| crystal | symmetry | system | functional | remark | result |
|---|---|---|---|---|---|
| Li₂UBr₆ | No. 163 | 2D slab, 2 layers | LDA+U | not the ground state | ionization energy 7.58 eV |
| Ba₈Te₄PS₁₅ | No. 8 | - | optB86b-vdW | - | largest spin moment on one atom 0.219 μB |
| CdSbO₂Cl (010) | No. 11 | 10.0 Å film | PBEsol | - | electron affinity 3.33 eV |
| Ga₅PAs₃Sb (010) | No. 44 | 6.1 Å film | HSE03 | - | ionization energy 4.99 eV |
| CdHgOSe (100) | No. 29 | 10.0 Å film | HSE06 | - | ionization energy 5.95 eV |
| NbIr | No. 51 | Zr substitutional on Nb (site 1 of 2), 1 in 12 | r2SCAN+SOC | - | substitution energy -0.24 eV |
| Au₂Sn₃ (101̄1) | No. 167 | 11.7 Å film | HSE06 | - | computed band gap 0.00 eV |
| Na2Cu2ZrS4 | C2/m | (010) surface, 3.7 Å film | AM05 | - | electron affinity 2.76 eV |
| Pb5S4Te | Immm | (010) surface, 12.1 Å film | HSE06 | - | computed smallest direct gap 1.679 eV |
| Ag2AuGaF6 | C2/m | (010) surface, 12.8 Å film | r2SCAN | - | surface energy 0.34 J/m2 |
| Zr₂Sn₃S₃Se₇ | No. 1 | - | B1WC | doubtful | computed widest gap near the Fermi level 0.701 eV; computed gap between filled and empty levels 0.701 eV |
| MgMoF6 | P-31c | V substituting for Mo, 1 in 6 | r2SCAN | doubtful: the run may have ended in a false, metastable or unconverged electronic or spin state | mean distance from the doped site to its 6 nearest neighbours 1.882 Å |
| ZrO2 | Pca21 | Re substituting for Zr, 1 in 8 | r2SCAN | - | net spin moment of the cell 3 μB |
| In₂Si₂O₇ | No. 12 | Fe substitutional on Si, 1 in 8 | HSE06 | - | computed widest gap near the Fermi level 2.351 eV; computed gap between filled and empty levels 2.351 eV; net spin moment of the cell 4 μB; largest spin moment on one atom 3.169 μB |
| BaAu₂ | No. 141 | - | r2SCAN+SOC | - | density of states within about 0.2 eV of the Fermi level 0.398 states/eV per atom |
| Ti3Mo2 | R-3m | (0001) surface, 18.3 Å film | r2SCAN+SOC | - | surface energy 2.45 J/m2 |